[DFT-HSE06] CaAl2ThO6 (Pmn21): energy above competing phases = 41 meV/atom
[DFT-r2SCAN] KBiTi2O6 (Pmma): energy above competing phases = -20 meV/atom
[r²SCAN+U] CrVCl4 (C2/c): energy above competing phases = 7 meV/atom
[r²SCAN+rVV10] Sr2CaBr6 (Pbcn): energy above competing phases = 34 meV/atom
[DFT-r2SCAN] TmMn4Ge2 (P42/mnm): energy above competing phases = -40 meV/atom, states at Fermi level = 0.49 per eV per atom
[r²SCAN+U] Mg4Ni2PtO8 (I4/mmm): energy above competing phases = 6 meV/atom
[DFT-r2SCAN] Ba3La2Al2O7(O2)2 (I4/mmm): energy above competing phases = 47 meV/atom
[r²SCAN+rVV10] Cs2P4S11 (C2): energy above competing phases = 1 meV/atom